First-principles data

When the reactant complex of the gas-phase protolysis Al(CH3CH(CH3)O)(CH3)2 + CH3CH2OH → Al(CH3CH(CH3)O)(CH3CH2O)(CH3) + CH4 (singlet) is calculated with ωB97X-D3(BJ), the aluminum–carbon distance for the bond that the reaction cleaves is 1.97 Å, the bond order (Mayer) of the Al–C bond broken on going from reactants to products is 1.06, the hydrogen–oxygen distance for the bond that the reaction cleaves is 0.97 Å, the bond order (Mayer) of the H–O bond broken on going from reactants to products is 0.90, the r(Al–O) for the bond made in the reaction is 1.98 Å and the Mayer bond order for the aluminum–oxygen bond established in the course of the reaction is 0.47. We ran ωB97X-D3(BJ) on the pre-reactive complex for gas-phase ligand exchange between Pt(CH2CHCH2)2 and AlH3 to form PtH(CH2CHCH2) and AlH2(CH2CHCH2) (singlet spin state) and found that its r(Al–C) for the bond made in the reaction is 2.95 Å and its Mayer bond order for the aluminum–carbon bond established in the course of the reaction is 0.09. We ran ωB97X-D3(BJ) on the transition state of the gas-phase ligand exchange NbCp(CO)4 + Al(CH3)3 → Nb(CH3)(CO)4 + Al(CH3)2Cp (singlet PES) and found that its length of the forming Al–C bond is 2.29 Å and its forming-bond Al-C Mayer BO is 1.93. We ran ωB97X-D3(BJ) on the product complex of the gas-phase ligand exchange Rh(EtCp)(cod) + AlH3 → RhH(cod) + AlH2(EtCp) (singlet; cod: 1,5-cyclooctadiene) and found that its r(Al–C) for the bond made in the reaction is 2.09 Å and its Mayer bond order for the aluminum–carbon bond established in the course of the reaction is 1.36.